Calculated properties

| compound | space group | system | functional | remark | result |
|---|---|---|---|---|---|
| quartz (silica) | P3₂21, no. 154 | Hf-Ge pair (Hf_Si–Ge_Si), charge -1, spin 1/2, about C1 symmetry, nucleus: O with 1 Si at 1.59 Å and 1 Ge at 1.81 Å, 1.81 Å from the atom with the most spin | r²SCAN on HSE06 geometries | a lower, rearranged state exists | oxygen-17 quadrupole coupling constant (QCC) -5.13 MHz; Voronoi spin population of the atom 0.045 electrons |
| single Ni impurity in carbon-doped silicon oxide (SiCOH) with 25% CH₂ bridging | - | mean over cells' lowest sites | DFT (r2SCAN) | not checked against measurements; the glass is a bond-switching model | (2+/+) thermodynamic transition level above the valence band edge 0.45 eV; (+/0) thermodynamic transition level above the valence band edge 2.68 eV; (0/−) thermodynamic transition level above the valence band edge 4.03 eV |
| polar Pca2₁ HfO₂ with cation-site Y and anion-site H fractions of 6.25% and 3.12% respectively | - | stress-free, one quasi-random Hf30Y2O62H2 cell, uniform polarization reversal with the polar and spacer layers swapping roles | r²SCAN+rVV10 | not checked against measurements | relative energy of the reversed state (initial state = 0, dopants not redistributed) 24.9 meV per formula unit; Ps = ΔP/2 along the c axis 51.0 μC/cm2 |
| Mg cluster with 3 atoms on Co(0001) | - | unreacted with the surface | RPBE | the same calculation in r2SCAN+rVV10 missed its lab check; the program warned about an electronic state | energy change on going from the flat-lying to the heaped or upright form 2.63 eV |
| interstitial O in amorphous Ga2O3 | - | mean over 4 sites with 4 Ga around the defect's anion | hybrid DFT (HSE06) | a learned potential made the glass; not checked against measurements; a lower hop is often missed | lowest single-hop barrier (charge -2, the spare oxide ion moves on) 0.93 eV |
| ordered Hf₀.₅Zr₀.₅O₂ | Pc, no. 7 | vacancy-Si pair (V_O–Si_Hf), polar orthorhombic phase, Hf and Zr in alternate (001) planes, charge -1, spin 1/2, on the O site with 2 Hf and 1 Zr at a mean 2.11 Å, about C1 symmetry, nucleus: O with 2 Zr at 2.07 to 2.12 Å and 1 Hf at 2.13 Å, 2.77 Å from the atom with the most spin | PBEsol on HSE06 geometries | the sign means little, as η is near 1 | oxygen-17 quadrupole coupling constant (QCC) -1.10 MHz |
| amorphous LaAlO3 | - | reaction Al-O + CH3OH → Al-OCH3 + H-O of one molecule with one Al-O bond, at one 1.72 Å bond picked for a low transition state, with the attacked Al bonded to 4 O, and the leaving O to 1 Al and 2 La at angles of 103° and 143° to the bond | rev-vdW-DF2 on r²SCAN+rVV10 geometries | barely checked against measurements; a learned potential made the glass; other bonds change too; probably about 0.2 eV too low, to judge by coupled cluster on molecules; the search is unsure in glasses with a metal; the attacked bond doesn't fully break; a higher saddle may lie on the way | transition state energy ETS (referenced to the free gas and pristine glass) 0.86 eV |
| single Ag atom adsorbed on the Ti(0001) surface at a biaxial tensile strain of 3% | - | - | transition-state theory on r²SCAN+rVV10 with PBEsol's prefactor | not checked against measurements; only a scale, as the barrier is under 3 kT | jump rate per path along the easiest diffusion direction at 25 °C 1.8e+11 s⁻¹; jump rate per path along the easiest diffusion direction at 100 °C 2.7e+11 s⁻¹; jump rate per path along the easiest diffusion direction at 250 °C 4.5e+11 s⁻¹; jump rate per path along the easiest diffusion direction at 400 °C 6e+11 s⁻¹ |
| hafnon (hafnium silicate) | - | Si-N pair (Si_Hf–N_O), in its lowest form at each charge | hybrid DFT (HSE06) | the supercell may bias an open shell's anisotropy; it may have changed its form; a charge isn't stable at this strain; not checked against measurements | ε(0/-1) − E_VBM at ΔV/V = +1.5% (hydrostatic) 2.430 eV; Fermi level above EV at which the stable charge state changes between 0 and -1, with +2% biaxial strain in the (001) plane 2.322 eV |
| (100) HfF₄ surface | - | ligand transfer F* + AlCl(CH3)2 → CH3* + AlFCl(CH3), which hands CH3 to a top Hf atom (originally bonded to 6 F; already with 2 CH3 in place of as many F), 1.52 nm² cell | ωB97M-V//r²SCAN+rVV10 | not checked against measurements | adsorption energy E_ads prior to reaction, with negative values for exothermic adsorption -1.60 eV; energy of reaction from isolated reactants to desorbed products, with the surface in its most stable structure found 1.13 eV |
| Mn_2 on Si(111):CH₃, one CH₃ per outermost Si atom | - | unreacted with the surface | HSE06+D3(BJ)//r²SCAN+rVV10 | the same calculation in r2SCAN+rVV10 missed its lab check; may include a change of the surface itself; an atom lies within the surface; another search's cluster is lower in this method; rests on an intact structure that is metastable against reacting with the surface; the flat form isn't level | energy change on going from the flat-lying to the heaped or upright form -0.71 eV |
| gaseous TaOCl3 | - | name: trichlorooxotantalum | binary-encounter-Bethe (BEB) theory on G0W0 levels//ωB97X-D3(BJ) | not checked against measurements | total cross section for ionization by electron impact at 200 eV 11.7 Å²; total cross section for ionization by electron impact at 500 eV 6.90 Å²; total cross section for ionization by electron impact at 1000 eV 4.18 Å² |
| h-boron nitride | - | N-Mg pair (N_B–Mg_B), at the measured lattice, charge -1, atom: N with 3 N at 1.39 to 1.52 Å, part of the defect | r²SCAN ΔSCF | such values missed their lab check | N 1s XPS chemical shift relative to the defect-free host 2.05 eV; N 1s initial-state CLS vs. defect-free bulk 2.34 eV; ΔEB(N 1s) due to final-state effects (vs. the pristine host) -0.29 eV |
| polar Pca2₁ ZrO₂ containing Lu on 6.25% of cation sites together with compensating O-site vacancies on 1.56% of O sites | - | clamped to the polar phase's (001) plane at +2% biaxial strain, in its own lowest orientation, one quasi-random Zr30Lu2O63 cell | r²SCAN+rVV10 | - | ECN of Lu 6.3; average first-shell bond length of Lu 2.232 angstrom; ECN of Zr 6.5; average first-shell bond length of Zr 2.150 angstrom; ECN of O 3.3; average first-shell bond length of O 2.154 angstrom |
| amorphous In2O3 | - | In atom (bonded to 5 O at 2.06 to 2.25 Å), defect-free, quenched sample 5 | DFT (r2SCAN) | such values missed their lab check, which had only other elements; a learned potential made the glass | ¹¹⁵In NQCC (C_Q) 245 MHz; quadrupolar asymmetry 0.46 |
| niobium nitride (NbN) | P6̄m2, no. 187 | vacancy-mediated migration of Ge, on N's site, paired with a vacancy of N | DFT (r2SCAN) | not checked against measurements; a structure wasn't relaxed in its final electronic state; activation energies built on it missed their lab check | barrier to migration parallel to the (001) plane 4.05 eV; upper bound on the migration barrier for three-dimensional diffusion 5.81 eV; highest saddle-point energy for solute jumps, relative to the most stable solute–vacancy pair 3.03 eV |
| substitutional Mo replacing one N atom at a depth of 0.8 Å beneath the N-terminated ε-TaN(101̄1) surface | - | Mo relaxes off the site | rev-vdW-DF2 | this method missed its lab check on pure metals | ΔE_sub for Mo replacing N, bulk Mo and gas-phase NH₃ − 3/2 H₂ references 2.97 eV |
| beta-Si₃N₄ (0001) surface bearing 6.0 NH₂ and 6.0 NH per nm² | - | etch step (*N)2(*NH)Si(NH2) + HF(g) → (*N)(*NH)SiF(NH2) + *NH (HF breaking the Si-N back bond (to *N), with a neighbouring group of the surface as the proton's relay), 1.50 nm² cell | rev-vdW-DF2//r²SCAN+rVV10 | not checked against measurements | ΔE from the separated reactants to the product -0.10 eV; best-site reaction energy, ΔEr, with the separated reactants as the zero of energy -0.27 eV |
| single Ag interstitial in bond-switching amorphous SiO₂ of ordinary density | - | charge -1, Fermi level at mid-gap, mean over cells' lowest sites | r²SCAN+rVV10 on r²SCAN geometries | not checked against measurements; the glass is a bond-switching model | dissolution energy relative to bulk Ag 4.10 eV; E_sol (ref. free Ag atom) 0.93 eV |
| Si–Br bond scission by HF₂⁻(aq) in the Si(SiH₃)₃–Br cluster representing a halogen-etched Si surface | - | 2 further explicit waters, etchant at 1 mol/L, associative path | B3LYP-D4/C-PCM | this method missed its lab check; rough, as its top isn't a saddle | free-energy increase ΔG at 25 °C between the two states identified by ωB97M-V as setting the barrier 36.9 kJ/mol |
| amorphous gallium zinc oxide with an atomic Ga:Zn ratio of 1:2 | - | O atom (bonded to 2 Ga and 1 Zn; 2.75 Å from the defect) at an O vacancy holding one H (charge -1; as H on metal; the missing O was bonded to 2 Ga and 1 Zn; nearest metals Zn at 1.8 Å, Ga at 1.9 Å, Ga at 2.1 Å, Zn at 2.7 Å and Ga at 3.4 Å) | DFT (r2SCAN) | such values missed their lab check; a learned potential made the glass; metals trap two of the electrons, and in HSE06 such forms are almost never as stable as charge +1 | ¹⁷O quadrupole coupling constant (C_Q) 4.64 MHz; quadrupolar asymmetry 0.84 |
| an O vacancy near the interface of SiO2 on the polar faces of 4H-SiC | - | 2.6 Å into the amorphous SiO2 from interface 2, the C face, (000-1), of 4H-SiC against SiO2, total charge 0, reaction: Si-Si + H2 → Si-H + H-Si | r²SCAN + harmonic transition-state theory | one path at one site in one model; only H's modes are counted; no tunnelling; not checked against measurements | KIE (kH/kD) of the forward reaction at 125 °C 1.8; KIE (kH/kD) of the forward reaction at 400 °C 2.0; hydrogen-to-deuterium isotope effect on the backward reaction rate at 125 °C 3.1; hydrogen-to-deuterium isotope effect on the backward reaction rate at 400 °C 2.1 |
| bare (101) surface of anatase TiO₂ | - | surface Ti atom (bonded to 5 O, and to Cl of the adsorbate; 0.8 Å below the adsorbate-free surface's top heavy atom; one of 3 alike) beside intact adsorbed TiCl4, coverage 0.86 per nm² | PBEsol ΔSCF on r²SCAN+rVV10 geometries | its lab check passed, but had no case like this; its calibration, in a metal, may not carry over; less sure, as electrons probably drifted into a level that the hole pulls down; less sure for a transition metal in a compound | Ti 2p3/2 BE (vs. E_vac of the adsorbate-free surface, one-point calibration to experiment) 462.94 eV |
| amorphous indium zinc oxide with an atomic In:Zn ratio of 1:3 | - | Zn atom (bonded to 4 O; 3.82 Å from the defect) at an O vacancy (charge 0; the missing O was bonded to 1 In and 3 Zn; nearest metals Zn at 1.8 Å, Zn at 1.9 Å, In at 2.2 Å, Zn at 2.8 Å and Zn at 3.4 Å) | LAK on r²SCAN geometries | such values missed their lab check; a learned potential made the glass | C_Q(⁶⁷Zn) 22.2 MHz |
| SiH₃CH₃ on (CH₃)₃CN-precovered (2.4 nm⁻²) Si-terminated tetragonal MoSi₂(112) | - | 1.65 nm² cell | optB88-vdW//rev-vdW-DF2 | the same calculation in rev-vdW-DF2 missed its lab check on clean surfaces | Ead (negative = bound) -0.41 eV |
| an O vacancy with added NH near the interface of amorphous HfO2 on amorphous In2O3 | - | 1.0 Å into the amorphous HfO2 from interface 1 | hybrid DFT (HSE06) | one site in one model; the passivant doesn't stay bonded at the defect; the defect moves or rebonds away from this site; a nearby site is lower; a lower state of another sort isn't counted; includes a wider rearrangement of the stack; its depth differs with its charge; this method missed its lab check | +6/+5 trap level above the valence band edge of amorphous In₂O₃ 1.10 eV; +5/0 trap level above the valence band edge of amorphous In₂O₃ 1.70 eV |
| porous organosilicate glass (SiCOH) with a CH3:Si ratio of 2:3 (Si₂₇C₁₈O₄₅H₅₄ model) | - | reaction Si-CH3 + CH3OH → Si-OCH3 + CH4 of one molecule with one Si-CH3 bond, at one 1.84 Å bond picked for a low transition state, with the attacked Si bonded to 3 O and 1 C, and the leaving C to 3 H and 1 Si at angles of 111°, 111° and 112° to the bond | r²SCAN on r²SCAN+rVV10 geometries | the same calculation in r2SCAN+rVV10 missed its lab check on reaction energies; the glass is a bond-switching model | net reaction energy (zero at infinitely separated molecule and glass, byproduct evolved as free gas, exothermic negative) -1.24 eV |
| reaction Si(CH3)2(OCH(CH2N(CH3)2)(CH3))* → Si(CH3)(OCH(CH2N(CH3)2)(CH3))* + CH3* on Ni(111) | - | - | rev-vdW-DF2 | this method missed its lab check | barrier height from the adsorbed reactant to the transition state 0.53 eV |
| hexagonal La₂O₃(0001), initially bare, with 3.3 O per nm² each replaced by 2 Cl | - | 1.20 nm² cell | r²SCAN+rVV10 | a rebuilt layer, which a real surface needn't reach | mean QTAIM (Bader) atomic charge in the starting surface, surface La subsequently bonded to 3 added Cl 2.09 e; mean atoms-in-molecules (AIM) Bader charge after the modification for surface La having 3 added Cl in its coordination shell 2.07 e; mean interatomic distance, prior to modification, along the La–O back bonds that stay intact, for surface La binding 3 added Cl 2.597 angstrom; final mean length of surviving La–O back bonds at surface La coordinated by 3 added Cl 2.359 angstrom |
| gaseous GaCl3(OH2) | - | name: aquatrichlorogallium | binary-encounter-Bethe (BEB) theory on G0W0 levels//ωB97X-D3(BJ) | this method missed its lab check | maximum total electron-impact ionization cross section 14.9 Å² |
| MgSiO₃ in non-crystalline form | - | reaction Si-O + HBr → Si-Br + H-O of one molecule with one Si-O bond, at one 1.62 Å bond picked as typical, with the attacked Si bonded to 4 O, and the leaving O to 1 Si and 2 Mg at angles of 100° and 141° to the bond, in the product | r²SCAN+rVV10 | a learned potential made the glass; other bonds change too; the molecule falls apart with no barrier; the attacked bond doesn't fully break | atoms-in-molecules (AIM) charge on the Si undergoing attack 3.18 e; atoms-in-molecules (AIM) net charge of the leaving oxygen -1.51 e; Bader charge of the bromine from the molecule -0.77 e; net atomic charge of the transferred H from Bader analysis 0.63 e |
| atomic Ir adsorbed on Al/Ir-terminated IrAl(110) precovered with 15.6 Al per nm² | - | 1.02 nm² cell | rev-vdW-DF2 | this method missed its lab check on clean surfaces | formation energy relative to the Ir bulk phase 0.08 eV; change in adsorption energy relative to the clean surface (positive = weaker binding) -1.63 eV |